Calculated properties

| crystal | functional | remark | result |
|---|---|---|---|
| palladium(111) deposited on ilmenite-structured zinc metatitanate (10$\bar{1}$4) | r²SCAN+rVV10 with HSE06 band edges | - | electron barrier 1.90 eV |
| strontium disulfide (112) (I4/mcm) covered by thallium(10$\bar{1}$0) (P6$_{3}$/mmc) | r²SCAN+rVV10 with HSE06 band edges | this method failed a lab check: a barrier's change between two metals on one substrate | electron barrier 1.12 eV; hole barrier 1.26 eV |
| cadmium silicon arsenide (101) (I$\bar{4}$2d)/magnesium silicon arsenide (101) (I$\bar{4}$2d) heterointerface, coincidence cell 2 | r²SCAN+rVV10 with dielectric-dependent hybrid r²SCAN band edges | not checked against measurements | valence offset (film less substrate) 0.46 eV; conduction offset (film less substrate) 0.03 eV |
| Pmmn Cu3Ge(100) on Fm-3m ZrB12(111) | r²SCAN+rVV10 | - | work of separation 3.28 J/m²; shortest distance across 2.14 Å; contact potential -0.46 eV |
| a-SiO$_{2}$/Ir$_{3}$Zr interface | r²SCAN with HSE06 band edges | a learned potential made the glass; doubtful | hole barrier 4.905 eV |
| tungsten deposited on H-terminated diamond(111) | r2SCAN | - | interface energy 2.59 J/m² |
| HfGe deposited on AlGaN$_{2}$(0001) | r2SCAN | - | interface energy 1.81 J/m² |
| Ni$_{2}$Ga$_{3}$ deposited on zinc oxide (0001) | r2SCAN | - | interface energy 1.44 J/m² |
| IrGe deposited on germanium(001) | r²SCAN with HSE06 band edges | - | electron barrier 0.70 eV; hole barrier -0.04 eV |
| Pnma Pt2Ge3(100) on Pnma Ru4Si3(001) | r²SCAN+rVV10 | - | work of separation 3.13 J/m²; shortest distance across 2.36 Å; contact potential 0.20 eV |
| ScNi$_{2}$Ga deposited on InAlAs$_{2}$(001) | r2SCAN | - | interface energy 0.02 J/m² |
| strontium deposited on AlGaAs$_{2}$(110) | r²SCAN with HSE06 band edges | this method failed a lab check: a barrier's change between two contacts on one III–V crystal; this method failed a lab check: a barrier's change between two nitrides or other such compounds on Si or Ge | electron barrier 0.67 eV; hole barrier 1.07 eV |